With HSE06 hybrid DFT, we obtain for the (10-10) surface of Ta2Fe3Co (P63/mmc) (8.1 Å film) a magnetic moment of 1.67 μB per atom.
With r2SCAN meta-GGA, we obtain for the (110) surface of Co2AgAl3 (P4/mmm) (4.0 Å film) a magnetic moment of 0.38 μB per atom.
Calculations on rhombohedral NdAlH6 (neodymium aluminum hydride) (R-3m, No. 166) with SCAN+rVV10 yield a magnetic moment of 0.38 μB per atom.
Calculations on the (100) surface of FePtNi2 (I-4m2) (5.4 Å film) with DFT (PBEsol) yield a magnetic moment of 1.24 μB per atom.
Calculations on tetragonal intermetallic Mn3Fe4 (I4mm, No. 107) with r2SCAN meta-GGA (remark: doubtful) yield a magnetic moment of 1.85 μB per atom.
Calculations on tetragonal CaLaCo4As4 (calcium lanthanum cobalt arsenide) (P4/mmm, No. 123) with DFT (PBEsol) yield a magnetic moment of 0.27 μB per atom.
Calculations on a (10-10)-oriented surface of trigonal Li3CeSb2 (lithium cerium antimonide) (P-3m1, No. 164) (t_film = 11.8 Å) with HSE06 hybrid DFT yield a magnetic moment of 0.17 μB per atom.
Calculations on a (100)-oriented surface of tetragonal As1 Ca1 H1 Mn1 (P4/nmm, No. 129) (t_film = 7.6 Å) with mBEEF yield a magnetic moment of 0.70 μB per atom.
Calculations on trigonal Cs2UI6 (cesium uranium iodide) (P-3m1, No. 164) with DFT (PBEsol) yield a magnetic moment of 0.22 μB per atom.
With r2SCAN meta-GGA, we obtain for the (110) surface of TiCoNiGa (F-43m) (6.1 Å film) a magnetic moment of 0.18 μB per atom.
Calculations on a (010)-oriented surface of orthorhombic intermetallic Pd3NiZn2 (Cmmm, No. 65) (t_film = 6.3 Å) with DFT (PBEsol) yield a magnetic moment of 0.09 μB per atom.
With PBEsol+SOC, we obtain for orthorhombic intermetallic MnFeZnAl (Pmmm, No. 47) a magnetic moment of 1.18 μB per atom.
With HSE06 hybrid DFT, we obtain for a (11-20)-oriented surface of trigonal InZnVF6 (indium zinc vanadium fluoride) (P312, No. 149) (t_film = 5.3 Å) a magnetic moment of 0.22 μB per atom.
With MS-B86bl, we obtain for rhombohedral Hf2VSe6 (hafnium vanadium selenide) (R-3, No. 148) (remark: doubtful: the cells may be in different spin or electronic states, so their differences needn't come from the stated change) a magnetic moment of 0.13 μB per atom.
With AM05, we obtain for the (100) surface of B19 TiAu (Pmma) (9.2 Å film) a magnetic moment of 0.47 μB per atom.
Calculations on a (110) film of MnFe2Ge (manganese iron germanide) (slab thickness of about 8 Å) with AM05 yield a magnetic moment of 1.64 μB per atom.
Calculations on tetragonal intermetallic Co8Ga (I4/mmm, No. 139) with HISS yield a magnetic moment of 1.49 μB per atom.
With PBEsol+U, we obtain for a (100)-oriented surface of monoclinic VAlO3 (vanadium aluminum oxide) (P21/m, No. 11) (t_film = 9.8 Å) (remark: not the ground state) a magnetic moment of 0.40 μB per atom.
With DFT (PBEsol), we obtain for MnV2Co6Ge3 (Immm) a magnetic moment of 0.91 μB per atom.
With v2-sregTM, we obtain for the (11-20) surface of PdNiCu2 (R-3m) (3.9 Å film) a magnetic moment of 0.15 μB per atom.
With DFT (PBEsol), we obtain for CoAs2O6 (P-31m) (remark: not the ground state) a magnetic moment of 0.33 μB per atom.
With DFT (PBEsol), we obtain for a (10-10)-oriented surface of trigonal TiMn2O6 (titanium manganese oxide) (P-31m, No. 162) (t_film = 12.4 Å) (remark: not the ground state) a magnetic moment of 0.67 μB per atom.
Calculations on a (11-20)-oriented surface of rhombohedral CsCrTe2 (cesium chromium telluride) (R-3m, No. 166) (t_film = 6.2 Å) with r²SCAN+rVV10 yield a magnetic moment of 0.75 μB per atom.
With r2SCAN meta-GGA, we obtain for a (110)-oriented surface of cubic intermetallic Y2RuCo (Fm-3m, No. 225) (t_film = 9.4 Å) a magnetic moment of 0.40 μB per atom.